First-principles data

1. ZrIr6Si4 (P-6m2): r2SCAN average QTAIM charge of Zr 1.91 e, average QTAIM charge of Ir -1.21 e, average QTAIM charge of Si 1.33 e
2. C12H12CdI2N6 (P-1): r²SCAN+rVV10 average QTAIM charge of Cd 1.02 e, average QTAIM charge of C 0.48 e, average QTAIM charge of N -1.13 e, average QTAIM charge of H 0.09 e, average QTAIM charge of I -0.53 e
3. Cs3YAc2Se6 (C2/m): r²SCAN+rVV10 average QTAIM charge of Cs 0.78 e, average QTAIM charge of Y 1.99 e, average QTAIM charge of Ac 2.00 e, average QTAIM charge of Se -1.39 e
4. Sc2Ni2Pd (P4/mbm): r2SCAN average QTAIM charge of Sc 1.57 e, average QTAIM charge of Ni -1.04 e, average QTAIM charge of Pd -1.06 e
5. PrNb3O9 (P21/c): r2SCAN average QTAIM charge of Pr 2.30 e, average QTAIM charge of Nb 2.88 e, average QTAIM charge of O -1.22 e
6. In2Sc3Y3 (Pmmm): r2SCAN average QTAIM charge of Y 0.95 e, average QTAIM charge of Sc 0.61 e, average QTAIM charge of In -2.34 e
7. CoBiLi4O6 (C2): r²SCAN+U average QTAIM charge of Li 0.90 e, average QTAIM charge of Bi 2.53 e, average QTAIM charge of Co 1.48 e, average QTAIM charge of O -1.27 e
8. PuMnKS3 (Cmcm): r²SCAN+rVV10 average QTAIM charge of K 0.84 e, average QTAIM charge of Mn 1.10 e, average QTAIM charge of Pu 1.79 e, average QTAIM charge of S -1.24 e
9. Mo3TlRb2F12 (C2/m): r²SCAN+U average QTAIM charge of Rb 0.93 e, average QTAIM charge of Tl 0.89 e, average QTAIM charge of Mo 2.18 e, average QTAIM charge of F -0.77 e
10. C10H18N4O2 (P21212): r²SCAN+rVV10 average QTAIM charge of C 0.44 e, average QTAIM charge of H 0.12 e, average QTAIM charge of O -1.25 e, average QTAIM charge of N -1.02 e
11. ZnAgSr (P-6m2): r2SCAN average QTAIM charge of Sr 1.37 e, average QTAIM charge of Ag -0.94 e, average QTAIM charge of Zn -0.44 e
12. Rb3EuB2O6 (Pnnm): r2SCAN average QTAIM charge of Rb 0.84 e, average QTAIM charge of Eu 2.13 e, average QTAIM charge of B 2.39 e, average QTAIM charge of O -1.57 e
13. NiRhCu6 (P4/mmm): r2SCAN average QTAIM charge of Ni -0.07 e, average QTAIM charge of Rh -0.39 e, average QTAIM charge of Cu 0.08 e
14. CuAg2GeS4 (I-4): r2SCAN average QTAIM charge of Ag 0.47 e, average QTAIM charge of Cu 0.63 e, average QTAIM charge of Ge 1.38 e, average QTAIM charge of S -0.74 e
15. SrPd4Ga8 (I4/mmm): r2SCAN average QTAIM charge of Sr 1.34 e, average QTAIM charge of Pd -0.68 e, average QTAIM charge of Ga 0.17 e
16. Mo4W3V4 (C2/m): r2SCAN average QTAIM charge of V 0.69 e, average QTAIM charge of W -0.58 e, average QTAIM charge of Mo -0.26 e